DFT results

## a-In–Ga–Zn–O with cation ratio In:Ga:Zn = 4:1:1, O atom (of a hydroxyl; neighbours Zn at 2.12 Å (which has 5 O), In at 2.18 Å (5 O), In at 2.34 Å (6 O); H at 0.987 Å; 0.99 Å from the defect) at interstitial H (charge +1; as a hydroxyl; nearest metals In at 2.5 Å, Zn at 2.5 Å, In at 2.6 Å, In at 2.8 Å and In at 3.0 Å)
r2SCAN with half a core hole results
remark: such values missed their lab check; a learned potential made the glass
defect-induced shift of the same atom's O K-edge onset: 2.10 eV
E_centroid(with defect) − E_centroid(without defect) for the same atom's O K-edge absorption: 1.14 eV

## an N vacancy with added 2 H near the interface of Si2N2O on Si(001), 0.2 Å into the Si from interface 1
r2SCAN results
remark: one site in one model; the passivant doesn't stay bonded at the defect; not checked against measurements
E_b(2 H), free-atom reference, positive if bound, E_F = E_VBM + E_g/2 of Si: 5.12 eV

## non-crystalline Si2N2O with functional groups at areal densities of 1.7 nm⁻² (NH2), 3.4 nm⁻² (OH) and 3.4 nm⁻² (NH), etch step (*NH)(*O)SiF2 + HCl(g) → (*NH)SiClF2 + *OH (HCl breaking the Si-O back bond; once the site has reacted with 1 HF), at the Si coordinated before reaction to two F (1.58, 1.60 Å), one O (1.62 Å) and one N (1.68 Å), the 1.62 Å bond breaking, 1.18 nm² cell
r2SCAN+rVV10 results
remark: not checked against measurements; a proton is already shared or passed in the adsorbed state; one patch of a glass that a learned potential made; one site of one small amorphous model; the surface is metastable, as it has a lower form
ΔE_ads prior to reaction (< 0 when bound): -0.95 eV

## F on N's site with added H near the interface of Al2O3 on GaN(0001), Ga-face GaN(0001)/Al2O3, interface no. 1, 6.2 Å on the GaN side
HISS results
remark: one site in one model; the same calculation in HSE06 missed its lab check
thermodynamic charge transition level ε(+3/+1) referenced to the GaN valence band maximum: 1.69 eV

## one N2 molecule on monolayer h-BN (free-standing) with a bicyclic 10-atom pore, one H on each of its 8 edge atoms, relaxed defect with distinct sides, one designated upper
RPBE-D3(0) on r2SCAN+rVV10 geometries results
remark: r2SCAN+rVV10 missed its lab check on the few such cases measured
adsorption energy (in its physisorption well on the upper side on the way in, negative if bound): -0.126 eV

## Ni2Si [Pnma], free-standing 1.23 nm thick (100) film, 30 atomic layers, both faces Ni-terminated and cut 0.63 Å above the next Ni layer
RPBE on rescaled r2SCAN geometries results
remark: not checked against measurements
per-atom excess energy E_exc vs. bulk (0 K): 0.176 eV per atom
(E − E_bulk)/A at 0 K (A the nominal surface area): 1.57 J m-2

## hydroxylated m-HfO2(-111) termination (per nm²: 2.3 terminal OH, 2.3 μ-OH, 2.3 H2O), F atom (bonded to Mo, and to Hf of the surface; accepting an H bond from O; F-Mo 2.12 Å, F-surface Hf 2.16 Å; one of 2 alike) of intact adsorbed MoF6, coverage 0.76 × 10¹⁴ cm⁻²
r2SCAN ΔSCF on r2SCAN+rVV10 geometries results
remark: its lab check passed, but had no case like this; a bond of the surface opens
F 1s BE (vs. E_vac of the adsorbate-free surface, one-point calibration to experiment): 689.58 eV

## zincite (zinc monoxide), Ag_Zn–N_O complex, charge +3, spin 1/2, about Cs symmetry, nucleus: Ag with 2 O at 2.00 Å and 1 N at 2.04 Å, part of the defect, 2.04 Å from the atom with the most spin
PBEsol on HSE06 geometries results
remark: transition-metal guests' couplings missed their lab check; the orbital term is left out, and may be large
b(¹⁰⁷Ag) (A∥ = a + 2b): 0.76 MHz